Simulation summary

Crystal & Symmetry & Case & Functional & Remark & Result \\
\hline
Pt$_2$CuIn$_4$(10$\bar{1}$1) surface & R$\bar{3}$m & 3.7 Å film & r2SCAN+SOC & - & N(E) within ~0.2 eV of E$_F$ 0.509 states/eV per atom \\
B2 ScIr & Pm$\bar{3}$m & neutral Sc$_{Ir}$, 32-atom cell & HSE & - & calculated E$_{gap}$ (HOMO-LUMO) 0.000 eV; cell spin magnetic moment 0.000 Bohr magnetons; maximum site-projected spin moment 0.000 Bohr magnetons \\
CoNi$_3$Si$_8$ & Fmmm & neutral V$_{Ni}$ (site 1 of 2), 24-atom cell & DFT-LDA & - & N(E) within ~0.4 eV of E$_F$ 0.273 states/eV per atom \\
Na$_2$PtS$_2$(010) surface & Immm & 16.5 Å film & HSE & - & VBM depth below vacuum 5.40 eV \\
Sb$_5$Se$_8$(001) surface & F$\bar{4}$3m & 5.8 Å film & r2SCAN+D4+SOC & - & N(E) within ~0.2 eV of E$_F$ 0.350 states/eV per atom \\
PdFe$_3$CuNi$_2$ & P1 & - & HSE & doubtful: it includes the strain energy of another functional's geometry & E$_{mix}$ (ref. PdCu$_4$Ni$_2$ and PdFe$_4$Ni$_2$, both P$\bar{1}$) -32.04 meV per atom \\
InGa3As3Sb & P3m1 & Ge substituting for Ga (next to 1 As and 3 Sb), 1 in 12 & r²SCAN & - & cell parameter a 4.175 Å; cell length c 13.72 Å; ⟨d⟩ from the doped site to its 4 NNs 2.605 Å; atomic volume change ΔΩ/Ω$_0$ 0.575 % \\
HMnCl3 & P-1 & neutral Cl vacancy (site 2 of 3), 30-atom cell & r2SCAN+rVV10 & not the ground state & mean outward relaxation of the nearest neighbours around the defect -0.104 Å; largest displacement of a host atom 0.220 Å \\
Cs2Li2HfSe4 & C222 & Rb substituting for Cs, 1 in 8 & MACE-MPA-0 (machine-learned potential) & - & substitutional energy 0.18 eV \\
Ta$_2$Mo$_3$S$_5$Se$_5$ & Cm & - & rVV10 & - & V/N 20.4 Å³ per atom \\
Hf$_3$Zr$_3$FeBi$_2$ & P31m & Ti$_{Zr}$, 1 in 9 & GGA-PBEsol & - & N(E) within ~0.4 eV of E$_F$ 0.853 states/eV per atom \\
YPtSi$_2$ & P2$_1$/m & neutral Pt$_{Si}$ (3-fold site), 32-atom cell, from the pure elements & PET-OMAD-S (machine-learned potential) & - & E$_{form}$ -0.60 eV \\
V$_4$ZnAlC$_2$(11$\bar{2}$0) surface & P$\bar{6}$m2 & 5.8 Å film & GGA-PBEsol & - & surface energy σ 3.06 J m-2 \\
CaMg$_2$Rh & Cmcm & neutral V$_{Rh}$, 32-atom cell & GGA-PBEsol & - & N(E) within ~0.4 eV of E$_F$ 0.504 states/eV per atom \\
FeAu$_5$ & C2/m & - & SCAN+rVV10 & - & magnetization M 0.55 μB/atom \\
Y2Zn2In & P4/mbm & La substituting for Y, 1 in 12 & HSE03 & - & N(E) within ~0.4 eV of E$_F$ 0.631 states/eV per atom \\